Simulation summary

crystal, space group, method, average Bader volume of Hf [Å³], average Bader volume of Ni [Å³], average Bader volume of Rh [Å³], average Bader volume of Sn [Å³]
HfNiRhSn, #216, DFT (r2SCAN), 13.1, 14.1, 19.2, 17.9